First-principles data

With B2GP-PLYP-D3(BJ)//ωB97X-D3(BJ), we obtain for the gas-phase dissociation Sn(iPr)(NMe2)3 → Sn(NMe2)3 + iPr (remark: not checked against measurements) a bond dissociation energy at 0 K of 2.33 eV.